{"formula": "CoSbAs", "sg": "P21/c", "xc": "r²SCAN", "volume per atom [Å³ per atom]": 17.6}
{"formula": "CsTlGa2Cl8", "sg": "R-3", "xc": "r2SCAN+rVV10", "volume per atom [Å³ per atom]": 30.3}
{"formula": "Hf2Zr2N3", "sg": "C2/m", "xc": "r²SCAN", "volume per atom [Å³ per atom]": 13.5}
{"formula": "Cu2ZnAlS4", "sg": "I-42m", "xc": "r²SCAN", "volume per atom [Å³ per atom]": 18.5}
{"formula": "Cs2BeVS4", "sg": "Fddd", "xc": "r2SCAN+rVV10", "volume per atom [Å³ per atom]": 28.5}
{"formula": "TiTcPtAl", "sg": "F-43m", "xc": "r²SCAN", "volume per atom [Å³ per atom]": 14.4}
{"formula": "NaH2SeI", "sg": "Pmma", "xc": "r2SCAN+rVV10", "volume per atom [Å³ per atom]": 24.6}
{"formula": "Sr8Rh2Pd", "sg": "P-1", "xc": "r²SCAN", "volume per atom [Å³ per atom]": 40.3}
{"formula": "Li3Pd3Zn2", "sg": "R3m", "xc": "r²SCAN", "volume per atom [Å³ per atom]": 13.6}
{"formula": "Y2O2IBr", "sg": "P4mm", "xc": "r2SCAN+rVV10", "volume per atom [Å³ per atom]": 21.9}
{"formula": "YNi2Cu", "sg": "R-3m", "xc": "r²SCAN", "volume per atom [Å³ per atom]": 14.5}
{"formula": "K3Li2Ba3Al4O2(BO3)6F", "sg": "P-62c", "xc": "r²SCAN", "volume per atom [Å³ per atom]": 14.0}
{"formula": "Sc5HfAl2", "sg": "Pbam", "xc": "r²SCAN", "volume per atom [Å³ per atom]": 21.5}
{"formula": "Ba2CaMg", "sg": "P4/mmm", "xc": "r²SCAN", "volume per atom [Å³ per atom]": 48.3}
{"formula": "AcIrSbO", "sg": "P4/nmm", "xc": "r²SCAN", "volume per atom [Å³ per atom]": 21.4}
{"formula": "Mg5InGa", "sg": "C2/c", "xc": "r²SCAN", "volume per atom [Å³ per atom]": 22.0}